Simulation summary

## tetragonal spinel Zn₂GeO₄
r2SCAN results
formation energy from the elements: -1.75 eV/atom

## BaSrCaWO6 (space group I-4)
HSE06 results
formation energy from the elements: -2.83 eV/atom

## Bi₂MoO₄(TeO₃)₂ (space group No. 15)
r²SCAN+rVV10 results
formation energy from the elements: -1.54 eV/atom

## matlockite-type BaClF (space group P4/nmm)
r²SCAN+rVV10 results
formation energy from the elements: -3.71 eV/atom

## ScTi₃N₄ (space group No. 221)
r²SCAN+rVV10 results
formation energy from the elements: -2.05 eV/atom

## RhPd2 (space group I4/mmm)
PBEsol results
formation energy from the elements: 0.08 eV/atom

## Ni₃ZnB₂ (space group No. 12)
r2SCAN results
formation energy from the elements: -0.29 eV/atom

## NbAu (space group No. 67)
r2SCAN results
formation energy from the elements: -0.14 eV/atom

## TiMn2B4 (space group Immm)
PBEsol results
formation energy from the elements: -0.73 eV/atom

## Mg3NiO4 (space group Pm-3m)
r²SCANh results
formation energy from the elements: -2.63 eV/atom

## Ho4Ni10In21 (space group C2/m)
r2SCAN results
formation energy from the elements: -0.34 eV/atom

## ThZrC₂ (space group No. 166), without spin polarization
r2SCAN results
formation energy from the elements: -0.57 eV/atom

## Hf2Ge (space group Pnma)
r2SCAN results
formation energy from the elements: -0.59 eV/atom

## Mn₄OF₆ (space group No. 137)
r²SCAN+U results
formation energy from the elements: -2.77 eV/atom

## CdAlON (space group No. 29)
r2SCAN results
formation energy from the elements: -1.47 eV/atom

## CaSe₂O₆ (space group No. 14)
HSE06 results
formation energy from the elements: -1.31 eV/atom

## Ag2GeTe2Se (space group Cmc21)
r²SCAN+rVV10 results
formation energy from the elements: -0.08 eV/atom

## distorted 1T-NbTe₂
vdW-DF-cx results
formation energy from the elements: -0.47 eV/atom

## SrNiAl₂ (space group No. 63)
r2SCAN results
formation energy from the elements: -0.45 eV/atom

## Al₈Sn (space group No. 139)
r2SCAN results
formation energy from the elements: 0.11 eV/atom

## CaCo₂O₄ (space group No. 62)
r2SCAN results
formation energy from the elements: -1.91 eV/atom

## Y₃ScO₆ (space group No. 148)
r2SCAN results
formation energy from the elements: -3.87 eV/atom

## MnIr7 (space group Fm-3m)
r2SCAN results
formation energy from the elements: -0.15 eV/atom

## Hg₈Cd₇TiTe₈S₈ (space group No. 1)
r²SCANh results
formation energy from the elements: -0.47 eV/atom

## Nd2Ni2Rh (space group Cmce)
r2SCAN results
formation energy from the elements: -0.44 eV/atom

## cubic BaF2 (space group Fm-3m), no spin
r2SCAN results
formation energy from the elements: -4.19 eV/atom
expt.: BaF2 (Fm-3m): formation enthalpy -287 kcal/mol, or -4.15 eV/atom (298 K)

## Ce₂PbC₂ (space group No. 15)
r2SCAN results
formation energy from the elements: -0.47 eV/atom

## orthorhombic Y₂Mo₃O₁₂ (space group No. 60)
r2SCAN results
formation energy from the elements: -2.72 eV/atom

## Sc₈Ti₉InB₃₆ (space group No. 166)
r2SCAN results
formation energy from the elements: -0.92 eV/atom

## tetragonal NiZn
r2SCAN results
formation energy from the elements: -0.25 eV/atom

## CaC2S2O6F6 (space group R-3)
r²SCAN+rVV10 results
formation energy from the elements: -1.87 eV/atom

## Ti3W (space group P4/mmm)
r2SCAN results
formation energy from the elements: 0.08 eV/atom